formula & method & remark & result \\
\hline
P4/mmm BaNb7O9(001) on Fm-3m SrO(100) & r²SCAN+rVV10 & this method failed a lab check: work of separation & separation work 1.07 J m-2 \\
tetragonal Bi2O2Se (101)/monoclinic PbTi3O7 (001) interface & r²SCAN+rVV10 & - & separation work 1.12 J m-2; minimum interfacial distance 1.89 Å; interfacial dipole -1.87 eV \\